AlScLu2O6(11-2) slab [P2_1/c, #14], against: InP
functional: band alignment (HSE06, as a correction to r2SCAN)
barrier height for electron injection from InP (HSE06): 2.97 eV
HSE06 hole injection barrier from InP: 2.21 eV
HSE06 limiting barrier height from InP at the most stable surface: 2.21 eV

Zn24S23 [Cm]
functional: r²SCAN
net magnetization: 0.00 Bohr magnetons per atom

HfN2 [R-3m, #166], spin-restricted
functional: r²SCAN
V/N: 11.6 Å³/atom

Sn16In16O55Se [P-43m, #215]
functional: HSE
theoretical Eg: 2.04 eV

NaRbGe2O5 [P2_1/c, #14]
functional: r2SCANh
theoretical lowest direct bandgap: 4.75 eV
theoretical Eg (with SOC): 4.72 eV
mass density: 3.85 g/cm³

HfY2N3 [R-3m, #166]
functional: r²SCAN
modulus of rigidity (G): 146 GPa
Young's modulus (Y): 353 GPa

Nb2AlLi7O10(12-1) slab [P-1, #2]
functional: r²SCAN
surface formation energy: 0.97 J m-2

MnCrB8 [P2_12_12, #18]
functional: r²SCAN
mass density: 4.43 g/cm³
energy relative to competing phases: 1 meV/atom
cohesive energy: 5.85 eV/atom
total DOS at the Fermi energy: 0.08 per eV per atom

Rh2Pd6ZnIn7 [Fd-3m]
functional: r2SCAN+rVV10
total DOS at the Fermi energy: 0.32 per eV per atom

SrY2Sc2Si2S [P4/mmm]
functional: r²SCAN
mass density: 3.80 g/cm³
energy relative to competing phases: 60 meV/atom
cohesive energy: 4.91 eV/atom
total DOS at the Fermi energy: 0.85 per eV per atom

GaCsSe2 [C2/c, #15]
functional: HSE
theoretical lowest direct bandgap: 3.54 eV
theoretical Eg (with SOC): 3.50 eV

Sc10Cu4Tl5Se4S16 [P2/m, #10]
functional: r2SCAN+rVV10
B0: 52 GPa

AgBi2O6P(20-1) slab [P2_1, #4]
functional: r2SCAN+rVV10
surface formation energy: 0.60 J m-2

TiHfO4(011) slab [P2/c, #13]
functional: r²SCAN
surface formation energy: 1.43 J m-2

NaSrBiO3 [P21/c]
functional: r2SCAN+rVV10
V/N: 16.2 Å³/atom

Rb3MnRh2Hf4O14 [P-1]
functional: r²SCAN
theoretical Eg: 1.43 eV

Mo3GaSi5 [P3221]
functional: r²SCAN
V/N: 13.6 Å³/atom

SnGe6Si [P-42m, #111]
functional: HSE
theoretical Eg: 0.44 eV

Au3AsS3 [R3c, #161]
functional: r²SCAN
V/N: 22.2 Å³/atom

La2Ca9O12(01-11) slab [P-3m1, #164]
functional: r²SCAN
surface formation energy: 0.65 J m-2

AlBeLiSi3As6 [P2_1, #4]
functional: HSE
theoretical Eg: 1.67 eV

Sn2SiSe4 [Pnma, #62]
functional: r²SCAN
theoretical Eg: 1.35 eV

Ni2BiTe [P4mm]
functional: r²SCAN
V/N: 21.2 Å³/atom

B33 NiZr [Cmcm, #63]
functional: r²SCAN
root-mean-square band velocity at EF: 4.25 10⁵ m/s
a-axis plasma energy ħω_p: 4.18 eV
Drude plasma frequency for E ∥ b: 3.53 eV
c-axis plasma energy ħω_p: 3.30 eV